Crystal; Space group; Functional; In4NPAs2–Al4NPAs2 mixing energy (Pmm2 endmembers as reference) [meV atom⁻¹]
AlIn3NPAs2; Pmm2; DFT-r2SCAN; 25.51